Simulation summary

Formula	Case	Method	Remark	Result
aqueous reaction of H₂SO₄ with Si(NHSiH₃)₃–NH₂ (a molecular model of silicon nitride) to cleave the Si–N linkage	3 further explicit waters, etchant at 1 mol/L, its parts already together, an alternative to the lowest path found, associative path	r²SCAN-D4/SMD//B3LYP-D4	this method missed its lab check; rough, as a constrained structure stands in for a saddle; ωB97M-V's Si-N barriers are far below those from measured etch rates	Gibbs free energy of activation ΔG‡ at 25 °C for the greatest climb from the reactants or any previously reached minimum 65.9 kJ mol⁻¹
F⁻-assisted hydrolysis of the Si–O bond in Si(OSiH₃)₃-OH (SiO₂ cluster model) in aqueous solution	3 further explicit waters, etchant at 1 mol/L, an alternative to the lowest path found, associative path	ωB97M-V/C-PCM//B3LYP-D4	this method missed its lab check	Gibbs free energy of activation ΔG‡ at 25 °C for the greatest climb from the reactants or any previously reached minimum 74.6 kJ mol⁻¹
Si–C cleavage reaction Si(OSiH₃)₂(OH)–CH₃ + 2 HF in water (cluster model of low-k OSG)	3 further explicit waters, etchant at 1 mol/L, its parts already together, associative path	r²SCAN-D4/SMD//B3LYP-D4	this method missed its lab check	Gibbs free energy of activation ΔG‡ at 25 °C for the greatest climb from the reactants or any previously reached minimum 155.1 kJ mol⁻¹; log₁₀(k_TST/s⁻¹) per bond (25 °C, [preassociated etchant] = 1 M) -14.4
HF/H₃O⁺-mediated Hf–O bond cleavage in Hf(OH)₃–OZr(OH)₃ in water, a cluster model of doped or mixed HfO₂	3 further explicit waters, etchant at 1 mol/L, its parts already together, a path on which the metal first binds the new group	r²SCAN-D4/SMD//B3LYP-D4	this method missed its lab check; the metal has fewer neighbors than in many solids, so may react far more easily than its film; the metal may hold too few waters; ωB97M-V's barriers on metals are below measured ones; forms with a further bridge, which can be much lower, were left out	Gibbs free energy of activation ΔG‡ at 25 °C for the greatest climb from the reactants or any previously reached minimum 53.9 kJ mol⁻¹; log₁₀(k_TST/s⁻¹) per bond (25 °C, [preassociated etchant] = 1 M) 3.4
the aqueous cleavage of the Si-O bond of Si(OH)2F-OSi(OH)3 (a cluster model of SiO2) by water	4 further explicit waters, in pure water, an alternative to the lowest path found, associative path	ωB97M-V/C-PCM//B3LYP-D4	this method missed its lab check	Gibbs free energy of activation ΔG‡ at 25 °C for the greatest climb from the reactants or any previously reached minimum 62.9 kJ mol⁻¹
solution-phase Si–Br scission by HF (halogen-etched silicon model cluster Si(SiH₃)₃–Br, water as solvent)	1 further explicit water, etchant at 1 mol/L, associative path	PBE0-D3(BJ)/SMD//B3LYP-D4	this method missed its lab check	Gibbs free energy of activation ΔG‡ at 25 °C for the greatest climb from the reactants or any previously reached minimum 42.3 kJ mol⁻¹; base-10 logarithm of the per-bond Eyring rate in s⁻¹ at 25 °C and an etchant concentration of 1 mol L⁻¹ 5.4
rupture of the Si–N linkage upon OH⁻ attack on SiF₃–NHSiH₃ (a molecular model of silicon nitride) in aqueous media	1 further explicit water, etchant at 1 mol/L, associative path	ωB97M-V/SMD//B3LYP-D4	this method missed its lab check; with so few waters the barrier may be far off; ωB97M-V's Si-N barriers are far below those from measured etch rates	Gibbs free energy of activation ΔG‡ at 25 °C for the greatest climb from the reactants or any previously reached minimum 74.9 kJ mol⁻¹; base-10 logarithm of the per-bond Eyring rate in s⁻¹ at 25 °C and an etchant concentration of 1 mol L⁻¹ -0.3
splitting of the silicon model compound SiF₃-SiH₂F at the Si-Si bond by HF in water	3 further explicit waters, etchant at 1 mol/L, an alternative to the lowest path found, associative path	ωB97M-V/SMD//B3LYP-D4	this method missed its lab check	Gibbs free energy of activation ΔG‡ at 25 °C for the greatest climb from the reactants or any previously reached minimum 109.4 kJ mol⁻¹
aqueous cleavage of the Si-H bond of Si-H on the dimer of a nine-atom cage cut from Si(100) and capped with H (a cluster model of silicon) by NH2O⁻	3 further explicit waters, etchant at 1 mol/L, associative path	r²SCAN-D4/SMD//B3LYP-D4	this method missed its lab check	Gibbs free energy of activation ΔG‡ at 25 °C for the greatest climb from the reactants or any previously reached minimum 73.5 kJ mol⁻¹; base-10 logarithm of the per-bond Eyring rate in s⁻¹ at 25 °C and an etchant concentration of 1 mol L⁻¹ -0.1
aqueous-phase reaction of HF₂⁻ and NH₄⁺ with the silicon cluster model SiHF₂-SiH₃ that breaks the Si–Si bond	3 further explicit waters, etchant at 1 mol/L, its parts already together, associative path	ωB97M-V/SMD//B3LYP-D4	this method missed its lab check	Gibbs free energy of activation ΔG‡ at 25 °C for the greatest climb from the reactants or any previously reached minimum 61.4 kJ mol⁻¹; log₁₀(k_TST/s⁻¹) per bond (25 °C, [preassociated etchant] = 1 M) 2.0
aqueous cleavage of the Si-O bond of Si(OH)3-OB(OH)3⁻ (a cluster model of borosilicate glass) by F⁻ with NH4⁺	3 further explicit waters, etchant at 1 mol/L, its parts already together, associative path	ωB97M-V/SMD//B3LYP-D4	this method missed its lab check	Gibbs free energy of activation ΔG‡ at 25 °C for the greatest climb from the reactants or any previously reached minimum 44.1 kJ mol⁻¹; log₁₀(k_TST/s⁻¹) per bond (25 °C, [preassociated etchant] = 1 M) 5.1
wet-etch step in which HF in water breaks the Si-O bond of the SiO₂ cluster model Si(OH)₃-OSi(OH)₃	1 further explicit water, etchant at 1 mol/L, associative path	r²SCAN-D4/SMD//B3LYP-D4	this method missed its lab check	Gibbs free energy of activation ΔG‡ at 25 °C for the greatest climb from the reactants or any previously reached minimum 57.6 kJ mol⁻¹; base-10 logarithm of the per-bond Eyring rate in s⁻¹ at 25 °C and an etchant concentration of 1 mol L⁻¹ 2.7
aqueous cleavage of the Si-O bond of Si(CH3)(OH)2-OSiH3 (a cluster model of a low-k organosilicate) by acetic acid	3 further explicit waters, etchant at 1 mol/L, associative path	ωB97M-V/SMD//B3LYP-D4	this method missed its lab check	Gibbs free energy of activation ΔG‡ at 25 °C for the greatest climb from the reactants or any previously reached minimum 82.0 kJ mol⁻¹; base-10 logarithm of the per-bond Eyring rate in s⁻¹ at 25 °C and an etchant concentration of 1 mol L⁻¹ -1.6; log10 of the dilute-limit bimolecular TST rate constant per bond in M⁻¹ s⁻¹ at 25 °C -1.6
oxidation of the Si–Si bond in the silicon cluster model SiH₂(OH)-SiH₃ by ClO⁻ in aqueous solution	3 further explicit waters, etchant at 1 mol/L, one-step oxidation	r²SCAN-D4/SMD//B3LYP-D4	this method missed its lab check; only the oxidant's O transfer was searched, and its Cl transfer may be much faster	Gibbs free energy of activation ΔG‡ at 25 °C for the greatest climb from the reactants or any previously reached minimum 34.0 kJ mol⁻¹; base-10 logarithm of the per-bond Eyring rate in s⁻¹ at 25 °C and an etchant concentration of 1 mol L⁻¹ 6.8
oxidative reaction of the ClO⁻ ion with the Ge–Ge linkage of Ge(GeH₃)₃–GeH₃ (a molecular model of germanium) in aqueous medium	3 further explicit waters, etchant at 1 mol/L, one-step oxidation	ωB97M-V/SMD//B3LYP-D4	this method missed its lab check; only the oxidant's O transfer was searched, and its Cl transfer may be much faster; ωB97M-V's barriers for Ge and SiGe are far above those from measured etch rates	Gibbs free energy of activation ΔG‡ at 25 °C for the greatest climb from the reactants or any previously reached minimum 111.9 kJ mol⁻¹; base-10 logarithm of the per-bond Eyring rate in s⁻¹ at 25 °C and an etchant concentration of 1 mol L⁻¹ -6.8; log10 of the dilute-limit bimolecular TST rate constant per bond in M⁻¹ s⁻¹ at 25 °C -6.8
the aqueous cleavage of the Si-F bond of Si(OH)3-F by OH⁻	4 further explicit waters, etchant at 1 mol/L, an alternative to the lowest path found, associative path	PBE0-D3(BJ)/SMD//B3LYP-D4	this method missed its lab check	Gibbs free energy of activation ΔG‡ at 25 °C for the greatest climb from the reactants or any previously reached minimum 56.0 kJ mol⁻¹
H₂PO₄⁻ etching step on Si(OH)₂-O in the Si(OH)₂O(SiH₂O)₃ ring model of SiO₂, cleaving its Si-O bond in water	3 further explicit waters, etchant at 1 mol/L, associative path	PBE0-D3(BJ)/SMD//B3LYP-D4	this method missed its lab check	Gibbs free energy of activation ΔG‡ at 25 °C for the greatest climb from the reactants or any previously reached minimum 68.7 kJ mol⁻¹; base-10 logarithm of the per-bond Eyring rate in s⁻¹ at 25 °C and an etchant concentration of 1 mol L⁻¹ 0.8
the aqueous cleavage of the Si-N bond of Si(NH2)3-NHSi(CH3)3 (a cluster model of SiCN) by water (helped by H3PO4)	3 further explicit waters, etchant at 1 mol/L, associative path	PBE0-D3(BJ)/SMD//B3LYP-D4	this method missed its lab check; probably overstates the barrier, as another protonated group would leave first; another of the molecules may react from a side branch more easily; rough, as its top isn't a saddle; ωB97M-V's Si-N barriers are far below those from measured etch rates	Gibbs energy of activation at 25 °C taken as the largest increase from the reactants or any preceding minimum on or off the reaction path 42.6 kJ mol⁻¹; base-10 logarithm of the per-bond Eyring rate in s⁻¹ at 25 °C and an etchant concentration of 1 mol L⁻¹ 5.3
Si–C scission (cluster: Si(OH)₃-CH₃, model for: low-k OSG, etchant: aq. HF₂⁻)	6 further explicit waters, etchant at 1 mol/L, associative path	ωB97M-V/C-PCM//B3LYP-D4	this method missed its lab check	Gibbs free energy of activation ΔG‡ at 25 °C for the greatest climb from the reactants or any previously reached minimum 153.2 kJ mol⁻¹; base-10 logarithm of the per-bond Eyring rate in s⁻¹ at 25 °C and an etchant concentration of 1 mol L⁻¹ -14.0
rupture of the Si–N linkage upon HF₂⁻ attack on Si(OH)₃–NHSiH₃ (a molecular model of silicon nitride) in aqueous media	2 further explicit waters, etchant at 1 mol/L, associative path	ωB97M-V/SMD//B3LYP-D4	this method missed its lab check; ωB97M-V's Si-N barriers are far below those from measured etch rates	Gibbs free energy of activation ΔG‡ at 25 °C for the greatest climb from the reactants or any previously reached minimum 54.4 kJ mol⁻¹; base-10 logarithm of the per-bond Eyring rate in s⁻¹ at 25 °C and an etchant concentration of 1 mol L⁻¹ 3.3; log10 of the dilute-limit bimolecular TST rate constant per bond in M⁻¹ s⁻¹ at 25 °C 3.3
OH⁻ attack on the Si-C bond of Si(OH)-CH₂ at one corner of cage Si₄(CH₂)₆, the remaining corners capped with H, in water (cluster model of SiC)	3 further explicit waters, etchant at 1 mol/L, associative path	LC-ωPBE-D3(BJ)/SMD//B3LYP-D4	this method missed its lab check	Gibbs free energy of activation ΔG‡ at 25 °C for the greatest climb from the reactants or any previously reached minimum 144.1 kJ mol⁻¹; base-10 logarithm of the per-bond Eyring rate in s⁻¹ at 25 °C and an etchant concentration of 1 mol L⁻¹ -12.4
the aqueous cleavage of the Si-Ge bond of Si(OH)-Ge at a corner of a ten-atom cage cut from silicon and capped with H, as on a (111) face, with Si elsewhere (a cluster model of SiGe) by F⁻	3 further explicit waters, etchant at 1 mol/L, associative path	PBE0-D3(BJ)/SMD//B3LYP-D4	this method missed its lab check; ωB97M-V's barriers for Ge and SiGe are far above those from measured etch rates	Gibbs free energy of activation ΔG‡ at 25 °C for the greatest climb from the reactants or any previously reached minimum 60.0 kJ mol⁻¹; base-10 logarithm of the per-bond Eyring rate in s⁻¹ at 25 °C and an etchant concentration of 1 mol L⁻¹ 2.3
the aqueous cleavage of the Si-N bond of Si(NHSiH3)2(NH2)-NHSiH3 (a cluster model of silicon nitride) by water (helped by H3PO4)	3 further explicit waters, etchant at 1 mol/L, associative path	r²SCAN-D4/SMD//B3LYP-D4	this method missed its lab check; another of the molecules may react from a side branch more easily; ωB97M-V's Si-N barriers are far below those from measured etch rates	Gibbs free energy of activation ΔG‡ at 25 °C for the greatest climb from the reactants or any previously reached minimum 37.4 kJ mol⁻¹; base-10 logarithm of the per-bond Eyring rate in s⁻¹ at 25 °C and an etchant concentration of 1 mol L⁻¹ 6.2
Si-Ge bond breaking by HF₂⁻(aq) in SiGe modeled as a Si(GeH₃)(OH)F-GeH₃ cluster	3 further explicit waters, etchant at 1 mol/L, associative path	PBE0-D3(BJ)/SMD//B3LYP-D4	this method missed its lab check; the vibrations don't confirm a saddle; ωB97M-V's barriers for Ge and SiGe are far above those from measured etch rates	Gibbs free energy of activation ΔG‡ at 25 °C for the greatest climb from the reactants or any previously reached minimum 43.4 kJ mol⁻¹; base-10 logarithm of the per-bond Eyring rate in s⁻¹ at 25 °C and an etchant concentration of 1 mol L⁻¹ 5.2